DFT results

compound; system; theory; remark; isotropic HFCC (1H) of the atom with the largest spin population, charge state 0 [MHz]
H interstitial near the interface of pseudomorphic Al₀.₂₅Ga₀.₇₅N with GaN(0001); 0.1 Å into the Al0.25Ga0.75N from interface 2, the N face, (000-1), of GaN against Al0.25Ga0.75N, bonded to 1 Ga + 1 N at charge +1, bonded to 1 Al + 2 Ga at charge -1; DFT-HSE06; "one site in one model; this method missed its lab check"; 1187.8